Calculations on a neutral Ga-on-Al antisite (site 2 of 2) in InGa2Al2Sb5 in Cm (30-atom cell, from the pure elements) with PET-OMAD-S (machine-learned potential) yield a ΔEf of 0.00 eV.
With r²SCAN, we obtain for a neutral O vacancy (next to 3 Al and 1 Cu) in ScCu2AlO4 in P-3m1 (32-atom cell, from the pure elements) a ΔEf of 5.87 eV.
With PBEsol, we obtain for a neutral lanthanum vacancy (VLa) in trigonal lanthanum yttriate in P3m1 (30-atom cell, from the pure elements) a ΔEf of 12.61 eV.
With PBE, we obtain for a neutral arsenic vacancy (VAs) (site 2 of 2) in orthorhombic Na₂LiGaAs₂ in Cmce (24-atom cell, from the pure elements) a ΔEf of 2.28 eV.
Calculations on a neutral aluminum vacancy (VAl) in orthorhombic ordered Ga₀.₇₅Al₀.₂₅P₀.₂₅As₀.₇₅ in Amm2 (32-atom cell, from the pure elements) with PW91 (remark: doubtful: it includes the strain energy of another functional's geometry) yield a ΔEf of 3.56 eV.
Calculations on a neutral silicon-on-nickel antisite defect (SiNi) in tetragonal TiNiSi₂ in P4/mmm (32-atom cell, from the pure elements) with PET-OMat-S (machine-learned potential) yield a ΔEf of 1.12 eV.
With SevenNet-l3i5 (machine-learned potential), we obtain for a neutral sulfur interstitial (Sᵢ) in trigonal ordered W₀.₅Mo₀.₅S₂ in P-3m1 (48-atom cell, from the pure elements) (remark: doubtful: it includes the strain energy of another functional's geometry) a ΔEf of 3.53 eV.
With PBEsol, we obtain for a neutral Cd interstitial in PdCd3 in Pm-3m (32-atom cell, Pd-rich) (remark: doubtful) a ΔEf of 3.02 eV.
With PET-OMat-S (machine-learned potential), we obtain for a neutral Te-on-Pt antisite in PtTe2 in P-3m1 (27-atom cell, Te-rich) a ΔEf of 0.70 eV.
With r²SCAN, we obtain for a neutral niobium-on-tungsten antisite defect (NbW) in orthorhombic NbWSi₄ in Cmmm (36-atom cell, from the pure elements) (remark: doubtful: it includes the strain energy of another functional's geometry) a ΔEf of -0.30 eV.
Calculations on a neutral Ga-on-In antisite (site 2 of 3) in In3Ga4As7 in Cm (42-atom cell, from the pure elements) with PBE yield a ΔEf of -0.31 eV.
With PBEsol, we obtain for a neutral tungsten vacancy (VW) in hexagonal WAl₅ in P6₃22 (36-atom cell, Al-rich) a ΔEf of 1.73 eV.
Calculations on a neutral Sb vacancy in Ga2AlAs2Sb in Imm2 (30-atom cell, from the pure elements) with r2SCAN+D4 (remark: doubtful: it includes the strain energy of another functional's geometry) yield a ΔEf of 2.84 eV.
Calculations on a neutral titanium vacancy (VTi) in trigonal ordered Zr₀.₅Ti₀.₅SSe in P-3m1 (24-atom cell, from the pure elements) with PET-MAD-S 1.6 (machine-learned potential) (remark: doubtful: it includes the strain energy of another functional's geometry) yield a ΔEf of 8.32 eV.
Calculations on a neutral nitrogen vacancy (VN) (next to 1 Al and 3 Ga) in trigonal GaAl₂N₃ in P3m1 (24-atom cell, from the pure elements) with PBE+D3(BJ) (remark: doubtful: it includes the strain energy of another functional's geometry) yield a ΔEf of 3.73 eV.
Calculations on a neutral P vacancy (site 2 of 2) in Al2PAs in R3m (32-atom cell, from the pure elements) with PET-OMat-S (machine-learned potential) yield a ΔEf of 3.95 eV.
With r²SCAN, we obtain for a neutral tungsten-on-titanium antisite defect (WTi) (site 2 of 2) in monoclinic Ti₃WSi₈ in C2 (36-atom cell, from the pure elements) a ΔEf of 2.16 eV.
With r²SCAN, we obtain for a neutral aluminum vacancy (VAl) in rhombohedral AlBSb₂ in R3m (28-atom cell, from the pure elements) a ΔEf of 1.04 eV.
Calculations on a neutral Sn vacancy in rutile SnO2 in P42/mnm (24-atom cell, O-rich) with MACE-MPA-0 (machine-learned potential) yield a ΔEf of 6.26 eV.
With PET-OMat-S (machine-learned potential), we obtain for a neutral hafnium vacancy (VHf) in trigonal HfTaTe₄ in P-3m1 (24-atom cell, from the pure elements) (remark: doubtful: it includes the strain energy of another functional's geometry) a ΔEf of 3.82 eV.
With r²SCAN, we obtain for a neutral antimony vacancy (VSb) (site 2 of 2) in trigonal Al₃As₂Sb in P3m1 (36-atom cell, from the pure elements) (remark: doubtful: it includes the strain energy of another functional's geometry) a ΔEf of 3.54 eV.
With PBE, we obtain for a neutral tungsten-on-tantalum antisite defect (WTa) (site 2 of 2) in monoclinic Ta₂WC₃ in P2₁/m (24-atom cell, from the pure elements) (remark: doubtful: it includes the strain energy of another functional's geometry) a ΔEf of 1.74 eV.
Calculations on a neutral palladium-on-germanium antisite defect (PdGe) (next to 3 Ir, 1 Ni and 5 Pd) in monoclinic IrPd₂NiGe₂ in P2₁/m (24-atom cell, from the pure elements) with MACE-MPA-0 (machine-learned potential) yield a ΔEf of 1.80 eV.
Calculations on a neutral copper vacancy (VCu) (site 2 of 2) in orthorhombic red copper oxide in Cmme (under +2.4% of biaxial strain in the (110) plane, 24-atom cell, O-rich) with SevenNet-0 (machine-learned potential) yield a ΔEf of -0.28 eV.